Sr3IrC4 (C2/m) was studied in r2SCAN, where its C<sub>46</sub> equals 8.5 GPa.
GaAgGeS<sub>4</sub> (P1) was studied in r2SCAN, where its C<sub>24</sub> equals 1.2 GPa, its C<sub>25</sub> equals 1.0 GPa, its C<sub>26</sub> equals -5.8 GPa, its C<sub>34</sub> equals -2.2 GPa, its C<sub>35</sub> equals 0.2 GPa and its C<sub>36</sub> equals 0.4 GPa.
Within r2SCAN, intermetallic TiMnPt<sub>6</sub> (P4/mmm) is found to have a C<sub>11</sub> of 344 GPa, a C<sub>12</sub> of 188 GPa, a C<sub>13</sub> of 191 GPa, a C<sub>33</sub> of 343 GPa, a C<sub>44</sub> of 126 GPa and a C<sub>66</sub> of 122 GPa.
Zr4AgAuN2 (Amm2) was studied in r2SCAN, where its C<sub>44</sub> equals 38.0 GPa, its C<sub>55</sub> equals 93.3 GPa and its C<sub>66</sub> equals 90.9 GPa.
CaSc<sub>5</sub>S<sub>6</sub> (calcium scandium sulfide) (C2/m) was studied in r2SCAN, where its C<sub>46</sub> equals 27.6 GPa.
Within r2SCAN+U, Ba<sub>2</sub>NdMoO<sub>6</sub> (barium neodymium molybdenum oxide) (C2/m) is found to have a C<sub>44</sub> of 23.9 GPa, a C<sub>55</sub> of 80.2 GPa, a C<sub>66</sub> of 27.9 GPa, a C<sub>15</sub> of 22.1 GPa, a C<sub>25</sub> of -22.4 GPa and a C<sub>35</sub> of -12.8 GPa.
NiS<sub>6</sub>F<sub>2</sub> (C2/m) was studied in r2SCAN+rVV10, where its C<sub>11</sub> equals 74.0 GPa, its C<sub>12</sub> equals 17.7 GPa, its C<sub>13</sub> equals 27.0 GPa, its C<sub>22</sub> equals 45.5 GPa, its C<sub>23</sub> equals 13.3 GPa and its C<sub>33</sub> equals 31.7 GPa.
C9H10BrNO4S (P-1) was studied in r2SCAN+rVV10, where its C<sub>11</sub> equals 23.9 GPa, its C<sub>12</sub> equals 10.2 GPa, its C<sub>13</sub> equals 9.8 GPa, its C<sub>22</sub> equals 18.9 GPa, its C<sub>23</sub> equals 10.0 GPa and its C<sub>33</sub> equals 15.9 GPa.
Within r2SCAN, Sc2P (P4/nmm) is found to have a C<sub>11</sub> of 171 GPa, a C<sub>12</sub> of 54.9 GPa, a C<sub>13</sub> of 49.7 GPa, a C<sub>33</sub> of 236 GPa, a C<sub>44</sub> of 71.4 GPa and a C<sub>66</sub> of 65.8 GPa.
Within r2SCAN, Ti3CoC (Cmcm) is found to have a C<sub>44</sub> of 71.1 GPa, a C<sub>55</sub> of 94.3 GPa and a C<sub>66</sub> of 105 GPa.
MnNiSi2 (P21) was studied in r2SCAN, where its C<sub>11</sub> equals 332 GPa, its C<sub>12</sub> equals 118 GPa, its C<sub>13</sub> equals 109 GPa, its C<sub>22</sub> equals 348 GPa, its C<sub>23</sub> equals 109 GPa and its C<sub>33</sub> equals 316 GPa.
MnPt5 (C2/m) was studied in r2SCAN, where its C<sub>44</sub> equals 58.6 GPa, its C<sub>55</sub> equals 84.9 GPa, its C<sub>66</sub> equals 88.8 GPa, its C<sub>15</sub> equals -4.1 GPa, its C<sub>25</sub> equals 5.0 GPa and its C<sub>35</sub> equals -4.9 GPa.